Mg3SnSe4 [Pm-3m] was studied in MACE-MPA-0 (machine-learned potential), where its θD^el equals 288.8 K.
Within DFT-PBEsol, the (10-10) surface of KAlMo2O8 (potassium aluminum molybdate) [P-3m1] (film thickness 4.9 Å) is found to have an ionization potential (IP) of 6.27 eV.
Within DFT-PBEsol, a neutral interstitial H atom (H_i) in CsBr (cesium bromide) [I4/mmm] (biaxially strained by -1.5% in the (001) plane, cell of 32 atoms) is found to have a total spin moment per cell of 1 μ_B and a max. atomic spin moment ms of 0.331 μ_B.
Within MACE-MPA-0 (machine-learned potential), Sr4Sc2TaNbO12 [I4/mmm] (remark: doubtful: the cell and its end members may not have kept one structure) is found to have a ΔE_mix vs. P4/mmm Sr2ScTaO6 and P4/mmm Sr2ScNbO6 of -0.272 meV/atom.
Within DFT-PBEsol, a thin film exposing the (100) face of CoGe (cobalt monogermanide) (ca. 11 Å thick, outermost cobalt exchanged for palladium) is found to have an average DOS within approximately ±0.2 eV of the Fermi level of 0.575 states/eV per atom.
Within DFT-PBE, the (100) ordered Hf0.5Ti0.5O2 surface [P-42_1m] (film thickness 9.5 Å) is found to have a mean nearest-neighbour distance of 1.898 Å, a separation of the film's two opposite outermost atomic planes of 9.198 Å and a separation of the closest pair of atoms of 1.817 Å.
Within PET-MAD-S 1.6 (machine-learned potential), a neutral missing Te atom (v_Te) (site 2 of 3) in ordered WSe1.25Te0.75 [Pm] (24-atom supercell, elemental reference states) (remark: doubtful: it includes the strain energy of another functional's geometry) is found to have a defect formation enthalpy ΔHf of 2.55 eV.
Fe substituting for Cr in CrSiTe3 [R-3] (1 in 6) was studied in rev-vdW-DF2, where its lattice constant a equals 6.800 Å, its c lattice constant equals 20.23 Å, its ⟨dNN⟩ (dopant site, 6-fold coordination) equals 2.663 Å and its relative change in volume per atom equals -1.254 %.
Within DFT-PBE, the (100) Ga2AlSbAs2 surface [Imm2] (film thickness 8.3 Å) is found to have an ionization potential (IP) of 4.64 eV.
A sheet of Sb2Te3 [R-3m] (1 layer) was studied in PBE+D3(BJ), where its cleaving energy equals 0.47 J/m2.
ordered Si0.5Ge0.125Sn0.375 [P2] was studied in GFN1-xTB (tight binding) (remark: doubtful: this method may have relaxed the cell to another structure than the given one), where its VRH shear modulus G equals 22.10 GPa and its VRH Young's modulus equals 59.91 GPa.
AuAg9Bi2 [Cmmm] was studied in DFT-PBE, where its average DOS within approximately ±0.4 eV of the Fermi level equals 0.301 states/eV per atom.